Simulation summary

Compound & Symmetry & System & Method & Remark & Magnetization M [Bohr magnetons per atom] \\
\hline
MoWO$_4$ & No. 123 & - & DFT-PBEsol & - & 0.65 \\
Ni$_3$AuSn$_2$ & No. 191 & at the lattice parameters of Ni$_3$InSn$_2$ & rSCAN & - & 0.00 \\
Na$_2$V$_2$Br$_5$Cl & No. 38 & - & DFT (LDA) & not the ground state & 0.60 \\
dicobalt silicide & No. 225 & under biaxial strain of +1% in the (001) plane & OFR2 & doubtful & 0.14 \\
Fe$_3$Zn & No. 221 & - & DFT-HSE06 & - & 2.20 \\
Cs$_2$PuBr$_6$ & No. 164 & - & PBEsol+U & - & 0.44 \\
MnPb4 & Im-3m & - & DFT-r2SCAN & - & 0.80 \\
PdRuF$_6$ & No. 148 & under biaxial strain of +0.5% in the (0001) plane & DFT-PBEsol & doubtful: two programs disagree under PBEsol & 0.00 \\
BaIrSiO$_6$ & No. 149 & uniaxially strained by -2% along [11$\bar{2}$0] & HSE03 & - & 0.33 \\
Eu2Pd4AsP3 & Amm2 & - & PBEsol+SOC & - & 1.32 \\
NaIrF$_6$ & No. 166 & - & DFT (LDA) & - & 0.24 \\
Fe$_2$PtPd & No. 123 & under biaxial strain of +1.6% in the (001) plane & vdW-DF & - & 1.69 \\
HfZrMn$_4$ & No. 216 & uniaxially strained by +1% along [110] & DFT-HSE06 & - & 1.83 \\
Ba2CuNiO4 & C2/m & -2% biaxial strain in the (001) plane & r²SCAN+rVV10 & - & 0.12 \\
ZnCrF$_6$ & No. 148 & uniaxially strained by +1.2% along [0001] & HISS & - & 0.25 \\
ZrPtCoZn & No. 119 & - & DFT-PBEsol & - & 0.24 \\